Within scalar-relativistic MP2, an isolated system of one neutral sodium atom and one neutral platinum atom (lowest electronic state found, head-on collision, by centre-of-mass energy) (remark: not checked against measurements) is found to have a closest-approach distance at 1000 eV of 0.539 Å.
Within DFT-PBEsol, a lone Ru adatom at an A step (square microfacet) of Ru(0001), with Sb at every third step-edge site (remark: the adatom is metastable, as it's lower once it enters or rearranges the surface; functionals disagree on its spin; the added element's arrangement is assumed) is found to have a dNN(Ru) at the step foot of 2.45 Å, an atoms-in-molecules (Bader) charge at the step foot of -0.03 e and an absolute Hirshfeld spin magnetic moment at the base of the step of 0.00 μB.
Within HSE06-D3(BJ)//r2SCAN+rVV10, MoCl5 adsorbed on a full inhibitor layer of butanethiol (bound by BuSH + OH* → C4H9S* + H2O; 5.6 per nm²), less one molecule per cell, on Cu2O(100) model of the Cu native oxide, with 5.6 bridging OH sites per nm² (1.43 nm² cell) (remark: not checked against measurements; its electronic state is in doubt) is found to have a molecular E_ads, negative for exothermic adsorption of -1.62 eV.
a vacuum-separated HfO2 (001) slab containing 6 cation planes and constructed from the non-centrosymmetric orthorhombic structure (space group Pca2_1) (polar axis c, 1×2 cell, with 2 × (OH⁻ added on the positive face and H⁺ added on the negative face), doped with 1 Ta for Hf and 1 N for O per 52 Å² cell, dopants in the outermost cation layer at the polarization's positive face) was studied in LDA on r2SCAN+rVV10 geometries (remark: not checked against measurements; includes a lasting rearrangement of the host), where its solution energy (taking up monoclinic TaON and giving off monoclinic HfO2) equals -0.541 eV per Ta.
An In atom (neighbours O at 2.08, 2.09, 2.11, 2.22 and 2.34 Å; nearest metal Ga at 3.13 Å; 2.48 Å from the defect) at an O vacancy (charge +1; the missing O was bonded to 3 In and 1 Zn; nearest metals Zn at 1.8 Å, In at 2.2 Å, In at 2.3 Å, In at 2.5 Å and In at 3.6 Å) in amorphous mixed oxide of indium, gallium and zinc in the atomic proportions 5:1:3 was studied in DFT (r2SCAN) (remark: a learned potential made the glass; it may ionize in a larger cell; this form is never the stable one in HSE06), where its local s spin magnetization inside the PAW sphere equals 0.004 electrons, its p component of the local spin magnetization in the PAW sphere equals 0.000 electrons and its nd↑ − nd↓ in the atom's PAW sphere equals 0.001 electrons.
Within harmonic transition-state theory on RPBE//rev-vdW-DF2, the surface step CCCHCHCC* + O* → CCCHCCC* + OH* on the (321) face of molybdenum (remark: a much lower path may exist) is found to have a base-10 logarithm of the per-site forward rate constant in s⁻¹ at 200 °C and unit coverages of -11.8, a base-10 logarithm of the per-site forward rate constant in s⁻¹ at 300 °C and unit coverages of -7.5, a base-10 logarithm of the per-site forward rate constant in s⁻¹ at 400 °C and unit coverages of -4.4 and a log10(k_rev/s⁻¹) at 300 °C, per site at unit coverages of -0.2.
Within PBE0-D3(BJ)//ωB97X-D3(BJ), gaseous HfI(NMe2)2 (name: bis(dimethylamido)iodohafnium) (remark: not checked against measurements; probably a little low, as the bonds to iodine come out too short) is found to have a vertical electron affinity of 0.32 eV and a VDE of the anion of 0.55 eV.
An O atom (bonded to 2 In and 2 Zn; 3.87 Å from the defect) at interstitial H (charge +1; as a hydroxyl; nearest metals Zn at 2.3 Å, Zn at 2.3 Å, Zn at 2.5 Å, Zn at 2.5 Å and In at 2.6 Å) in amorphous indium zinc oxide with an atomic In:Zn ratio of 1:3 was studied in LAK on r2SCAN geometries (remark: such values missed their lab check; a learned potential made the glass), where its C_Q (e²qQ/h) of ¹⁷O equals 2.46 MHz.
The band of the skeletal bend at N bonded to two C and Hf (mixed with the torsion of CH3 bonded to N; torsion of CH3 bonded to C; one mode per cell) at the reacting site before the step O-H* + O-Hf(NEtMe)3* → (O)2Hf(NEtMe)2* + HNEtMe (earlier: Hf(NEtMe)4 binds at O-H and loses NEtMe as HNEtMe) on amorphous SiO2 surface carrying 4.1 × 10¹⁴ OH/cm² (1.5 nm² cell) was studied in rev-vdW-DF2 (remark: such values missed their lab check in r2SCAN+rVV10; one small patch, and a learned potential made the glass; less sure, as it couples to atoms that were held), where its harmonic normal-mode frequency equals 320 cm⁻¹.
Within rev-vdW-DF2//r2SCAN+rVV10, an inhibitor layer of aniline (bound by aniline → aniline*) on a-Al2O3 (F coverage: 7.2 nm⁻²) (1.11 nm² cell) (remark: r2SCAN+rVV10 missed its lab check on layers' densities and losses; one more molecule would fit; one patch of a glass that a learned potential made; the slab has a lower form) is found to have a mean reaction energy of the molecules added between 0 and 0.9 per nm² of -1.87 eV and a mean reaction energy of the molecules added between 0.9 and 1.8 per nm² of -1.03 eV.
Within HSE06 ΔSCF on r2SCAN geometries, an O atom (of a hydroxyl; neighbours Ga at 1.95 Å (which has 4 O), Zn at 2.08 Å (4 O), Zn at 2.10 Å (5 O); H at 0.992 Å; 0.99 Å from the defect) at interstitial H (charge -1; as a hydroxyl; nearest metals Ga at 2.3 Å, Ga at 2.4 Å, Zn at 2.6 Å, Zn at 2.6 Å and Zn at 2.6 Å) in amorphous mixed oxide of indium, gallium and zinc in the atomic proportions 2:1:1 (remark: a learned potential made the glass; it may ionize in a larger cell; metals trap two of the electrons, and in HSE06 such forms are almost never as stable as charge +1; without the cell's charged background, about 0.2 eV higher per unit of positive charge) is found to have a XPS chemical shift ΔEb of the O 1s level relative to its mean in the defect-free film of 1.51 eV.
The removal of one surface atom as SiBr(g) on Si(100) slab with HBr uptake of 1.7 molecules per square nanometre, built from the bare p(2×2) surface with buckled dimers (1.18 nm² cell) was studied in rev-vdW-DF2//r2SCAN+rVV10 (remark: not checked against measurements; an upper bound), where its E_rem, lowest value among the sites found, any ligands sourced from the surface equals 5.86 eV.
the reaction RhCp(CO)2* → Rh(CO)2* + (Cp)* on Rh(111) precovered with 1.9 (Cp) per nm² (1.57 nm² cell) was studied in rev-vdW-DF2 (remark: this method missed its lab check on clean surfaces' barriers; DFT didn't follow the whole path), where its forward barrier Ea,fwd, referenced to the adsorbed reactant equals 0.90 eV and its ETS relative to the gas-phase reactant equals -2.26 eV.
Within ωB97M-V/SMD//B3LYP-D4, the first intermediate in Si–Ge bond rupture by aqueous OH⁻ attack on a SiH(GeH3)2–GeH3 cluster representing SiGe (3 further explicit waters, etchant at 1 mol/L, associative path; at this point: adduct) is found to have a Wiberg bond index of the Si–Ge bond to the leaving group of 0.95, an IAO partial charge of the central Si of 0.54 e, a partial charge on the leaving germanium from intrinsic atomic orbital analysis of 0.18 e and a WBI(Si–O, new bond) of 0.45.
A (021) slab of NiSi2 (fluorite structure, unreconstructed, terrace ending in a whole Si-Ni-Si layer, vicinal to (111), third lowest-energy edge termination in PBEsol at midway chemical potentials, whose least coordinated atom is Si with 4 neighbours, stoichiometric) was studied in RPBE on rescaled PBEsol geometries (remark: not checked against measurements), where its work function equals 4.72 eV.
Within r2SCAN+rVV10, the reaction Cu(tfac)* → Cu(tfac)(g) (tfac = trifluoroacetylacetonate) at the added Cu atom (originally bonded to 3 Cu) on Cu(111) with an adatom (1.37 nm² cell) (remark: not checked against measurements) is found to have an E_des(etch product) of 2.73 eV.
Within optB88-vdW//rev-vdW-DF2, AlHBr2* → AlHBr* + Br* on the Al-terminated Al3Ta(110) surface (remark: the same calculation in rev-vdW-DF2 missed its lab check) is found to have a forward barrier Ea,fwd, referenced to the adsorbed reactant of 0.62 eV and an ETS relative to the gas-phase reactant of -1.67 eV.
H2S adsorbed on zinc-blende ZnS(110), with one H2S for each top Zn, a third of them split into SH and H (coverage 0.82 per nm², intact) was studied in ωB97M-V//r2SCAN+rVV10 (remark: not checked against measurements), where its ΔE_ads (negative means binding) equals -0.34 eV.
A surface Ti atom (bonded to 5 N, and to F of the adsorbate; 0.1 Å below the adsorbate-free surface's top heavy atom) beside reacted hexafluoroacetylacetone (enol) (split into C5H2F5O2 (on Ti) and F (on Ti)) on clean TiN(100) slab (coverage 0.86 per nm²) was studied in PBEsol ΔSCF on r2SCAN+rVV10 geometries (remark: its lab check passed, but had no case like this; other products may be lower), where its Ti 2p3/2 core-level shift with respect to the substrate line equals 0.11 eV.
Within DFT (r2SCAN), tetragonal P42/nmc HfO2 co-doped with Y on 6.25% of cation sites and F on 3.12% of anion sites (stress-free, one quasi-random Hf30Y2O62F2 cell) (remark: not checked against measurements; the tetragonal cell is distorted, and is tetragonal only on average; the cell is held, and may deform if free) is found to have an ε∞ (mean) of 4.60.
Within RPBE + Boltzmann transport, AlB2-type NbB2 (remark: the same calculation in r2SCAN missed its lab check) is found to have a λa at 295 K, electron mean free path from (ρλ)_a/ρph,a of 6.25 nm, a c-axis electron mean free path at 295 K, ρλ/ρph of 6.11 nm, a current-weighted electron mean free path along the a axis at 295 K of 6.80 nm and a c-axis electron mean free path at 295 K (current-weighted average) of 6.70 nm.
Cu segregant at the O-terminated Rh(111)/SiO2(0001) coincidence interface (SiO2 as α-quartz) (one solute atom per 0.81 nm², matched at 13:4 surface cells, rotated by 13.9°, SiO2 strained by -1.5% and -1.5%) was studied in RPBE (remark: the same calculation in r2SCAN missed its lab check; an idealized interface, with no sites tried inside the SiO2; the fracture surfaces are metastable; the bare oxygen-rich face may have a lower form), where its Rice-Wang change in work of separation per solute atom, solute on the Rh fracture surface (negative if embrittling) equals -0.50 eV.
Within DFT (r2SCAN), an O atom (bonded to 1 In, 1 Ga and 1 Zn; 3.34 Å from the defect) at an O vacancy holding one H (charge -1; as H on metal; the missing O was bonded to 4 In; nearest metals In at 1.9 Å, In at 2.0 Å, In at 2.5 Å, In at 2.7 Å and Ga at 3.6 Å) in amorphous InGaZnO4 of low density (5.53 g/cm³) (remark: not checked against measurements; a learned potential made the glass; metals trap two of the electrons, and in HSE06 such forms are almost never as stable as charge +1; includes a lasting rearrangement of the glass; without the cell's charged background, about 0.2 eV higher per unit of positive charge; with the core hole its sign may differ) is found to have an initial-state chemical shift of the O 1s binding energy from its mean in the defect-free film of -0.56 eV and an initial-state ΔBE(O 1s) vs. the same atom without the defect of -0.27 eV.
Within RPBE//r2SCAN+rVV10, the etch step *NiCl + *Cl → NiCl2(g) (the Ni is an adatom, and takes Cl from the terrace) on (110) NiAl with 6.5 Cl nm⁻² on its terrace (0.92 nm² cell) (remark: not checked against measurements; a structure isn't fully relaxed; the open-shell product is less sure) is found to have an energy change on desorption of the gaseous product of 1.56 eV and a desorption energy of the gas-phase product from its most stable adsorbed configuration found of 1.59 eV.